r2SCAN on HSE06 geometries predicts that N on O's site next to Sr on Hf's site in monoclinic HfO2 (space group P21/c) (charge +2, spin 1/2, on the O site with 3 Hf at a mean 2.08 Å, about C1 symmetry) has a net spin on all the Hf atoms of 0.02 electrons, a net spin on all the N atoms of 0.67 electrons, a net spin on all the O atoms of 0.31 electrons and a net spin on all the Sr atoms of 0.00 electrons.